According to DFT (r2SCAN), a neutral oxygen vacancy (V_O) in Ca2FeAlPO3 (space group P4/nmm) (Wyckoff position 4f at (0.75, 0.25, 0.29), in the O-rich limit) has a formation energy E_f of 6.18 eV.